Calculated properties

am-Al2O3 with a surface F concentration of 7.2 at./nm², surface Al atom (bonded to F and 4 O, and to C of the adsorbate; 1.7 Å below the adsorbate-free surface's top heavy atom) beside intact adsorbed Pt(MeCp)Me3, coverage 0.90 per nm² by PBEsol ΔSCF on r²SCAN+rVV10 geometries (remark: its lab check passed, but had no case like this; one small patch, and a learned potential made the glass; the surface is metastable, as it has a lower form) → Al 2p3/2 core-level shift with respect to the substrate line 0.14 eV